Computed values

formula; space group; system; method; remark; result
triclinic GaCrGeS₅; P1; -; r2SCAN+rVV10; the magnetic order is undecided; net spin moment 0.38 Bohr magnetons per atom
Cu6GeWS8; F-43m; (110) surface; DFT-r2SCAN; -; γ_surf 0.40 J/m²
monoclinic Cs₂Ag₂HgAs₂ (cesium silver mercury arsenide); C2/m; -; HSE06 with spin-orbit coupling; -; calculated band gap 2.18 eV
monoclinic Mg₂TiCN₄; Cm; -; r2SCAN+rVV10; -; net spin moment 0.00 Bohr magnetons per atom
monoclinic Mg₃Ga₂N₄ (magnesium gallium nitride); C2/m; -; DFT-r2SCAN; -; net spin moment 0.00 Bohr magnetons per atom
rhombohedral La₁₃Ti₁₀OsO₄₂ (lanthanum titanium osmium oxide); R3; -; r2SCAN+U; -; "largest atom-resolved magnetic moment 1.25 Bohr magnetons; saturation magnetization 0.00 T; FM stabilisation energy against the most favourable competing order -57 meV per magnetic atom"
Sr3Mo2Al3; Cmcm; -; DFT-r2SCAN; the magnetic order is undecided; net spin moment 0.02 Bohr magnetons per atom
monoclinic Ba₂NiAs₂ (barium nickel arsenide); C2/m; -; DFT-r2SCAN; -; "density 5.47 g/cm³; E_compound − E_competing phases 106 meV/atom; E_coh per atom 3.86 eV per atom; Fermi-level density of states 0.27 per eV per atom"